Calculated properties

Within r²SCAN, Sc6Sn2B (Fm-3m, no. 225) is found to have a formation enthalpy of -0.59 eV/atom.

Within r²SCAN, NiPt2Si3 (P212121, no. 19) is found to have a formation enthalpy of -0.61 eV/atom.

Within r²SCAN, Zn12Sn5Si7N24 (P1, no. 1) is found to have a formation enthalpy of -0.58 eV/atom.

Sn3WO6 (C2/c, no. 15) was studied in PBEsol, where its formation enthalpy equals -1.67 eV/atom.

EuPb2Bi (P4/mmm, no. 123) was studied in r²SCAN+rVV10, where its formation enthalpy equals -0.53 eV/atom.

Within r²SCAN, Cr5S8 (C2/m, no. 12) is found to have a formation enthalpy of -0.96 eV/atom.

CaAu(BF4)F6 (R-3, no. 148) was studied in r²SCAN+rVV10, where its formation enthalpy equals -2.44 eV/atom.

Within r²SCAN, Li3Ga2N3 (P3m1, no. 156) is found to have a formation enthalpy of -0.60 eV/atom.

La2Po3 (R-3m, no. 166) was studied in r²SCAN, where its formation enthalpy equals -1.47 eV/atom.

Within r²SCAN+rVV10, beryllium carbonate (BeCO3) (P63/m, no. 176) is found to have a formation enthalpy of -1.91 eV/atom. In experiments on BeCO3 (phase not stated), the formation enthalpy is -1024 kJ/mol.

Within r²SCAN+rVV10, Rb2SnTe3 (C2/m) is found to have a formation enthalpy of -0.81 eV/atom.

Within r²SCAN, Ba4Sb2O (I4mm) is found to have a formation enthalpy of -1.79 eV/atom.